First-principles data

PBEsol on HSE06 geometries predicts that a nitrogen substitutional on oxygen adjacent to copper in an interstitial position in alpha-aluminium oxide (R-3c) (charge state +2, total spin 1, approximate point group C1) has a net spin on all the Al atoms of 0.03 electrons, a net spin on all the Cu atoms of 0.81 electrons, a net spin on all the N atoms of 0.36 electrons and a net spin on all the O atoms of 0.81 electrons.